Calculated properties

Crystal	Symmetry	System	Method	Result
beta-K2SO4-type Ba₂SiO₄	-	under biaxial strain of +1.5% in the (010) plane	r2SCAN meta-GGA	E_strain 3.367 meV atom⁻¹; mean in-plane stress (negative in compression) 2.146 GPa
trigonal W₂MoCrN₄	P3̄m1, No. 164	uniaxial [0001] strain of -3%, laterally clamped	SevenNet-0 (machine-learned potential)	E_strain 18.82 meV atom⁻¹; uniaxial stress σ (positive in tension) -19.40 GPa
monoclinic Fe₂Ni₅	C2/m, No. 12	under biaxial strain of +4.5% in the (001) plane	SevenNet-l3i5 (machine-learned potential)	E_strain 19.64 meV atom⁻¹; mean in-plane stress (negative in compression) 5.590 GPa
trigonal ordered Cd₀.₅Hg₀.₅Se₀.₅Te₀.₅	P3m1, No. 156	under biaxial strain of -1% in the (0001) plane	DFT (PBE)	E_strain 1.557 meV atom⁻¹; mean in-plane stress (negative in compression) -0.691 GPa